{"compound": "blue gold (AuIn2)", "method": "r2SCAN", "resistivity ρ at 300 K [micro-ohm cm]": 7.8, "measured": "resistivity = 6.3 μΩ cm (273 K)"}
{"compound": "WRu3", "space_group": "P63/mmc, #194", "method": "PBEsol + SOC", "resistivity ρ at 300 K [micro-ohm cm]": 26.0}